When Si₃CN₄ in Pm is calculated with r²SCAN+D3(BJ), the harmonic average of the effective mass of holes over crystal directions is 0.613 mₑ, the highest phonon frequency at q = 0 for the cell used in the calculation is 1111 cm-1 and the mixing energy relative to CN and SiN in the Pnnm structure is 176.8 meV/atom.
We ran r²SCAN on Pt₄Ge in Cmmm and found that its computed E_g is 0.00 eV.
When magnesium hexafluorotitanate (MgTiF₆) in Fm3̄m is calculated with SOGGA, the formation energy per atom is -3.46 eV atom⁻¹.
When ZrNb₃Al₂C₂ in P3m1 is calculated with LDA (remark: doubtful: it includes the strain energy of another functional's geometry), the formation energy per atom is -0.61 eV atom⁻¹.
When TiNi₆P₄ in P6̄m2 is calculated with SevenNet-l3i5 (machine-learned potential), the formation energy per atom is -0.66 eV atom⁻¹.
When Nb₂Pd in Fmmm (under biaxial strain of +1% in the (100) plane, other dimensions fixed) is calculated with PBEsol, the lowest optical phonon frequency at Γ (imaginary shown as negative) is 79.47 cm-1.
When NbSn2 in I4/mcm is calculated with vdW-DF2, the lowest optical phonon frequency at Γ (imaginary shown as negative) is 73.24 cm-1.
When InGaSb in P6₃/mmc is calculated with rVV10, the formation energy per atom is 0.04 eV atom⁻¹.
When Pd₂NiGa in P4/mmm is calculated with WC, the electronic density of states near the Fermi level (within about 0.2 eV) is 0.871 states/eV per atom, the Fermi velocity averaged over the Fermi surface is 2.766 10⁵ m/s, the spin polarisation in the vicinity of the Fermi level is -35.68 % and the max. atomic spin moment m_s is 0.452 μB.
We ran r²SCAN+D3(BJ) on 3R-niobium diselenide and found that its lattice parameter along the a axis is 3.456 Å, its volumetric mass density is 6.307 g/cm^3, its average nearest-neighbor distance ⟨d_NN⟩ is 2.597 Å and its average bond length from Nb to its 6 closest atoms is 2.598 Å. In the lab, NbSe2 (R3m) shows a = 3.45, c = 18.88 Å (3R, phase reported at Nb excess x about 0.11). In the lab, NbSe2 (P63/mmc) shows a density of 6.3 g/cm³.
We ran PBEsol on gallium(III) oxide (Ga₂O₃) in R3̄ (under an applied pressure of 6 GPa) (remark: without LO-TO splitting) and found that its ω_max(Γ) is 696 cm-1. Experimentally, Ga2O3 (β, C2/m) at ambient pressure has a highest zone-centre phonon of 766.7 cm⁻¹ (298 K, Ag(10), highest Raman-active mode).
We ran PBEsol on Tl6Si5 in R-3c and found that its computed E_g is 0.00 eV.
We ran PBEsol on Lu₂PtAg in P4/mmm (remark: without LO-TO splitting) and found that its ω_max(Γ) is 135 cm-1.
We ran PET-MAD-S 1.6 (machine-learned potential) on Zn₅STe₄ in R3m and found that its formation energy per atom is -0.63 eV atom⁻¹.
When Pt₅Cu in Cmmm is calculated with HSE06, the cell volume per atom is 14.6 Å^3/atom.
We ran r²SCAN+SOC on In₃GaP₃Sb in R3m (uniaxially strained by +1.5% along [11̄00]) and found that its energy relative to the unstrained structure is 1.708 meV/atom and its uniaxial stress σ (positive in tension) is 1.388 GPa.
We ran HISS on Ag₃VTe₄ in P4̄3m and found that its computed min. direct gap is 1.557 eV.
When Rb₂LiAlF₆ in P3̄m1 is calculated with DD-r²SCANH+SOC, the computed E_g is 13.25 eV.
We ran PET-OMat-S (machine-learned potential) on tialite (aluminium titanate) and found that its average κ_L at 300 K is 9.780 W m-1 K-1 and its orientation-averaged phonon thermal conductivity at 300 K for isotopically pure material is 9.806 W m-1 K-1. In the lab, Al2TiO5 (Cmcm) shows a thermal conductivity of 2 W/(m K).
We ran SevenNet-0 (machine-learned potential) on Ta₆O in C2/m (+2.4% (001) biaxial strain) (remark: without LO-TO splitting) and found that its ω_max(Γ) is 344 cm-1.
When BaCaAg2AsP in C2/m is calculated with GAM (remark: doubtful: the gap is so narrow that the bands may be inverted), the harmonic average of the effective mass of holes over crystal directions is 0.077 mₑ.
We ran r²SCAN on Ga₄Se₂TeS₃ in P1 and found that its cell volume per atom is 24.8 Å^3/atom.
We ran SevenNet-l3i5 (machine-learned potential) on ScAl3N4 in P3m1 (-3% biaxial strain in the (0001) plane) and found that its cell volume per atom is 11.2 Å^3/atom.
When Ba₃CaS₄ in Cmmm is calculated with HSE06, the cell volume per atom is 30.4 Å^3/atom.
We ran TPSSh on rubidium hexafluorobromate(V) (RbBrF₆) in R3̄m (+1.5% (101̄0) biaxial strain) and found that its computed min. direct gap is 5.030 eV.
When Ti2Mg in C2/m is calculated with PET-MAD-S 1.6 (machine-learned potential), the cell volume per atom is 19.0 Å^3/atom.
When Na₂ZnSiS₂Se₂ in Fmm2 (+2.4% (010) biaxial strain) is calculated with SCAN+rVV10, the computed min. direct gap is 1.926 eV.
When stannite-type Ag₂ZnGeS₄ is calculated with LDA, the cell volume per atom is 20.3 Å^3/atom.
We ran SOGGA on Hg₂ZnSe₃ in P3m1 (under an applied pressure of 8 GPa) and found that its cell volume per atom is 23.6 Å^3/atom.
When TaNb₅As₂P₄ in Imm2 (-1% (001) biaxial strain) is calculated with PET-OMAD-S (machine-learned potential), the lowest optical phonon frequency at Γ (imaginary shown as negative) is 55.43 cm-1.
When RbAgSb₂S₄ in C2 is calculated with MS2 (remark: doubtful: it includes the strain energy of another functional's geometry), the formation energy per atom is -0.42 eV atom⁻¹.
We ran HISS on RuAl₂ in I4/mmm (uniaxial strain ∥ [001]: +2.25%, transverse dimensions constant) and found that its energy relative to the unstrained structure is 6.150 meV/atom and its uniaxial stress σ (positive in tension) is 6.316 GPa.